Simulation summary

r2SCAN + dilute-defect thermodynamics gives Ni₅Al₃ (space group #65) (0.2 at.% Al excess, a < b) (remark: this method missed its lab check on diffusion in compounds; a lower path may exist) an effective activation energy at 300 °C of diffusion by the divacancy, formation plus migration (along c) of 3.86 eV and an effective activation energy at 300 °C of diffusion by the Al interstitial, formation plus migration (along c) of 5.32 eV.